According to PBE0-D3(BJ), gaseous [BeCl2]2 has a shortest Be-Cl distance, centre to ligand of 1.822 angstrom, a largest Be-Cl separation between central Be and a ligand Cl of 1.993 angstrom, a q$_{IAO}$ of the central Be of 1.49 e, a Bader partial charge on the Be centre of 1.70 e and an internuclear distance between the central atoms of 2.539 angstrom.